Simulation summary

crystal; symmetry; case; functional; remark; result
gaseous Sn(GeH3)Cl3; -; name: trichloro(germyl)tin; ωB97M-V without VV10//ωB97X-D3(BJ); -; magnitude of the dipole moment 3.86 D
individual Pd atom on a free-standing 1H-MoTe2 membrane with a single-atom Mo vacancy; -; -; HSE06+rVV10 on r2SCAN+rVV10 geometries; "not checked against measurements; a trap on the path costs more to leave; leaving the opening costs more"; Eb for penetration through the sheet, from the landing site 0.34 eV
reaction CoCl2* + Si* → CoCl* + SiCl* on Co/Si-terminated CoSi(100); -; -; harmonic transition-state theory on rev-vdW-DF2; "this method missed its lab check on barriers; the saddle is only one stage's, and another may be higher; the barrier may be too low, as DFT didn't follow the whole path; DFT didn't follow the whole path"; "log10 of the forward rate constant in site⁻¹ s⁻¹ at 200 °C and unit coverages 8.8; log10 of the forward rate constant in site⁻¹ s⁻¹ at 300 °C and unit coverages 9.7; log10 of the forward rate constant in site⁻¹ s⁻¹ at 400 °C and unit coverages 10.3"
the reaction MoO(H2O)(NH2)* → MoO(NH2)* + H2O* on Mo/N-terminated β-Mo2N(001); -; -; rev-vdW-DF2; this method puts whole depositions too far uphill; ΔE of reaction with adsorbates at infinite separation -0.08 eV
beta-trisilicon tetranitride; P6_3/m, hexagonal; O_{i} defect, spin-polarized, total moment 0 μB at charge state 0 and 1 μB at charge state -1; DD-r2SCAN; "a lower electronic state was found; one charge is never the lowest (negative U); the carrier changes its orbital on the way; from an extrapolated curve; such barriers missed their lab check, and real ones can be far lower"; ΔEb for electron capture, q = 0 (classical, from potential energy curves along the configuration coordinate) 0.00 eV
one yttrium atom on an unsupported 1H-NbS2 monolayer with a pair of sulfur vacancies stacked directly above one another in the two faces; -; -; RPBE on rev-vdW-DF2 geometries; not checked against measurements; Eb for penetration through the sheet, from the landing site 1.80 eV
clean Mo(110) surface; -; "reaction MoO2Cl2 → MoOCl2* + O* at a full inhibitor layer of pivalic acid (bound by tBuCOOH → C5H9O* + O* + ½ H2; 2.6 per nm²), at a gas pressure of 10 Pa, in a 1.54 nm² simulation cell"; transition-state theory on optB88-vdW//r2SCAN+rVV10; "not checked against measurements; from a constrained structure, not a true saddle; the inhibitors move aside, over an unknown barrier; the rate leaves out the wait in a deeper state, so may be far too fast; the top may be a constrained point on the way into the layer; with estimated vibrations"; "Arrhenius activation energy at 400 °C, relative to the adsorbed state 0.45 eV; log k (base 10, k in s⁻¹) for the surface reaction from the adsorbed state at 400 °C 8.8; log10 of the reverse rate constant in s⁻¹ at 400 °C -1.9; log10 γ (γ = reaction probability per collision) at 400 °C -4.8"
amorphous In-Ga-Zn oxide (In:Ga:Zn = 1:2:1); -; "Zn atom (bonded to 4 O; 3.56 Å from the defect) at interstitial H (charge -1; as H on metal; nearest metals In at 1.8 Å, Ga at 2.2 Å, Ga at 2.7 Å, Zn at 3.1 Å and In at 3.1 Å)"; HSE06 on r2SCAN geometries; "such values missed their lab check; a learned potential made the glass; usually not the lowest form at this charge"; zinc-67 quadrupolar coupling C_Q -14.9 MHz
gas-phase ligand-exchange reaction TiBr4 + BCl3 → TiBr3Cl + BBrCl2; -; -; transition-state theory with Eckart tunneling on ωB97M-V//ωB97X-D3(BJ); not checked against measurements; "decadic logarithm of the reaction rate constant in cm³ per molecule per second at 100 °C in the high-pressure limit -21.1; decadic logarithm of the reaction rate constant in cm³ per molecule per second at 200 °C in the high-pressure limit -19.7; decadic logarithm of the reaction rate constant in cm³ per molecule per second at 300 °C in the high-pressure limit -18.7; decadic logarithm of the reaction rate constant in cm³ per molecule per second at 400 °C in the high-pressure limit -18.0"
Si(001)-(2×1):H; -; reaction H* + H* → H2(g) (recombinative desorption) at the two atoms of one dimer (Ge-H and Ge-H), in-plane supercell area 2.36 nm²; transition-state theory on ωB97M-V//r2SCAN+rVV10 with a CCSD(T) cluster correction; r2SCAN+rVV10 missed its lab check on barriers; "log10 of the rate constant in s⁻¹ at 400 °C -4.9; log10 of the rate constant in s⁻¹ at 600 °C -0.6; log10 of the rate constant in s⁻¹ at 800 °C 2.1; log10 of the rate constant in s⁻¹ at 1000 °C 3.9"
aluminum cluster containing 6 atoms, supported on tungsten(110); -; lowest total energy among the structures sampled, no cluster-surface reaction; r2SCAN+rVV10; this method missed its lab check; "−E_form per atom of the adsorbed cluster, relative to isolated adatoms (positive = stable) 0.36 eV; adatom detachment energy (one atom, final state an isolated adatom) 0.45 eV; E_form per atom (vs. bulk metal) -0.90 eV; average energy per atom needed to remove all atoms of the cluster from the surface to vacuum as free atoms 4.64 eV; fragmentation energy into adsorbed clusters of 4 and 2 atoms 0.47 eV; fragmentation energy into adsorbed clusters of 3 and 3 atoms 0.64 eV"
scandium trialuminide; Pm-3m, cubic; freestanding 1.02 nm thick membrane with (100) surface orientation, made, 5 atomic layers, Al-terminated on both sides, ordered Cl adlayer of 6 atoms/nm² on the top surface, T = 300 K, transport along [010]; RPBE on rescaled r2SCAN geometries; not checked against measurements; "conductance per unit width in the ballistic limit 5.68 G₀/nm; ballistic conductance per unit cross-sectional area 0.425 ×10¹⁵ S/m²; per-area ballistic conductance ratio (G/A)/(G/A)_bulk 0.741; σ/σ_bulk (same constant τ) 0.587; G_bal/G_bal,clean along the same crystal direction 0.790"